Q: What does HSE06 give for Ge$_{7}$Se (C2/m)?
A: The computed E$_{g}$^dir is 1.07 eV, the mass density is 5.16 g/cm³ and the formation energy ΔE$_{cp}$ relative to the most competing phases is 62 meV atom⁻¹.

Task: estimate the r2SCAN, for one domain at 0 K result for Zn$_{2}$SiO$_{4}$ (I$\bar{4}$2m).
Answer: absolute value of the piezoelectric charge constant d$_{33}$ along the c axis 0.0 pC/N

Task: estimate the r2SCAN, from the optical spectrum result for Li$_{4}$MgZn$_{12}$Al$_{12}$ (I$\bar{4}$3m).
Answer: Drude plasma energy ħω_p 4.04 eV

Q: What does r2SCAN+rVV10 give for CdGa$_{2}$SnAs$_{4}$ (I$\bar{4}$)?
A: The shear modulus is 35 GPa and the elastic modulus is 89 GPa.

Q: What does HSE06 give for ordered LaIn$_{0.25}$Al$_{0.75}$N$_{2}$ (P3$_{1}$21)?
A: The computed energy gap is 3.55 eV.

Q: What does r2SCAN, of the electrons alone, at long wavelengths give for Y$_{2}$Zr$_{2}$O$_{7}$ (Ama2)?
A: The optical birefringence is 0.053 and the RI is 2.090.

Q: What does r2SCAN's bands fitted to HSE06's (with spin-orbit coupling) give for ZnGa$_{2}$GeO$_{6}$ (R3) (temperature: 300, bands: hse06, carriers: electrons, doping: 19)?
A: The E$_{g}$ of the adopted band structure in HSE06 with spin-orbit interaction is 4.12 eV.

Task: estimate the rev-vdW-DF2 result for Sn$_{6}$I$_{5}$Cl$_{7}$ (Pmn2$_{1}$).
Answer: volume per atom 30.8 Å³ per atom

Q: What does LDA give for a (102)-oriented surface of BaPt$_{2}$B$_{2}$ (I4/mmm)?
A: The E$_{surf}$ is 1.05 J m⁻².

Task: estimate the r2SCAN result for ScIrTe$_{3}$ (Pca2$_{1}$).
Answer: formation energy per atom -0.66 eV per atom

Task: estimate the r2SCAN result for Dy$_{6}$CdTiO$_{12}$ (Cm).
Answer: volume per atom 13.6 Å³ per atom

Q: What does r2SCAN+rVV10 give for Y4Te3I (Cmmm)?
A: The magnetic moment per atom is 0.00 μB/atom.

Task: estimate the r2SCAN result for Pt2Si (I4/mmm).
Answer: bulk modulus 228 GPa

Q: What does r2SCAN+rVV10 with independent particles and HSE06's gap, where absorption reaches 1 per μm give for Ga$_{4}$As$_{4}$H$_{4}$ICl$_{3}$ (Pm) (remark: 0.44 eV above the gap)?
A: The photon energy at which the absorption coefficient reaches 1 μm⁻¹ is 2.09 eV.

Task: estimate the an independent-particle absorption spectrum (r2SCAN, shifted to HSE06's gap) result for Ga$_{8}$Ge$_{2}$As$_{8}$H$_{9}$Cl$_{8}$F (P3m1).
Answer: computed absorption onset offset E$_{onset}$ − E$_{g}$ 0.44 eV, Δn(589 nm) 0.740 and refractive index at a wavelength of 589 nm 2.60

Task: estimate the HSE06 result for Na$_{6}$Cd$_{9}$TiSn$_{2}$O$_{18}$ (C2).
Answer: computed E$_{g}$^dir 2.38 eV, mass density 6.34 g/cm³ and formation energy ΔE$_{cp}$ relative to the most competing phases 21 meV atom⁻¹

Task: estimate the phonons at Γ and the response to a field (r2SCAN) result for Mg$_{2}$HgTe$_{3}$ (Fdd2) (temperature: 900, bands: hse06, carriers: holes, doping: 19).
Answer: static relative permittivity supplied to AMSET 10.8 and effective phonon energy for polar optical scattering 16 meV

Q: What does r2SCAN+rVV10 give for a (0001)-oriented surface of NaBeP (P6$_{3}$/mmc)?
A: The E$_{surf}$ is 0.78 J m⁻².

Q: What does HSE06 with spin-orbit coupling give for Hg$_{3}$O$_{2}$ (R32)?
A: The single-axis share of the spin texture at the conduction band minimum in HSE06 is 57 %, the HSE06 spin splitting at the conduction band minimum is 8 meV, the HSE06+SOC band gap is 2.13 eV, the proportion of spin along one axis at the top of the valence band (HSE06 functional) is 92 %, the spin splitting at the top of the valence band with the HSE06 hybrid functional is 7 meV and the HSE06 linear spin-splitting constant α$_{VBM}$ is 0.11 eV Å.

Task: estimate the Boltzmann equation in PBEsol result for Cu$_{2}$SiTe$_{3}$ (Cc) (temperature: 300).
Answer: mean κ$_{L}$ at 300 K (BTE, PBEsol) 7.33 W/mK, smallest eigenvalue of κ$_{lat}$ (PBEsol, phonon BTE, T = 300 K) 7.14 W/mK, max/min anisotropy ratio of κ$_{lat}$ at 300 K from Boltzmann transport calculations using the PBEsol functional 1.08 and mean relative phonon linewidth at 300 K (BTE, PBEsol) 1.16 %

Q: What does r2SCAN+U give for NiTeO$_{3}$ (R$\bar{3}$)?
A: The mass density is 5.12 g/cm³ and the formation energy ΔE$_{cp}$ relative to the most competing phases is 18 meV atom⁻¹.

Task: estimate the phonons alone in PBEsol, with the spins held in order, at 300 K result for CoNi$_{2}$Pd (P4/mmm).
Answer: phonon-limited electrical resistivity at 300 K 2.34 μΩ-cm and electron mean free path due to electron-phonon scattering at 300 K 62.8 nm

Q: What does r2SCAN+rVV10 give for In$_{2}$BiTe (P4/mmm)?
A: The computed energy gap is 0.00 eV.

Task: estimate the r2SCAN result for a (01$\bar{1}$8)-oriented surface of KBiO$_{3}$ (R$\bar{3}$c).
Answer: E$_{surf}$ 0.88 J m⁻²

Q: What does r2SCAN+D4 give for HfZrMoTe2 (I4mm)?
A: The formation energy per atom is -0.65 eV per atom.

Q: What does r2SCAN+rVV10 give for K6(O2)Br4 (R-3c)?
A: The volume per atom is 30.5 Å³ per atom.

Task: estimate the r2SCAN+U result for Ga$_{2}$AlV$_{3}$O$_{12}$ (C2/m) (remark: without LO-TO splitting).
Answer: highest-frequency Γ mode without LO–TO splitting 974 1/cm

Task: estimate the r2SCAN+rVV10 result for a (112)-oriented surface of Sr$_{4}$Sb$_{2}$Te (I$\bar{4}$2d) (remark: may be polar).
Answer: E$_{surf}$ 0.71 J m⁻²

Q: What does r2SCAN+rVV10 give for TlGaO$_{2}$ (C2)?
A: The shear modulus is 21 GPa and the elastic modulus is 57 GPa.

Q: What does r2SCAN give for the (01-18) surface of Sc4CO3 (R-3m)?
A: The E$_{surf}$ is 1.25 J m⁻².

Task: estimate the r2SCAN result for Y$_{5}$Mg$_{4}$In$_{17}$Sn$_{4}$N$_{30}$ (P3).
Answer: shear modulus 51 GPa and elastic modulus 136 GPa

Q: What does r2SCAN give for RbBaTiNbO6 (R3m)?
A: The magnetic moment per atom is 0.00 μB/atom.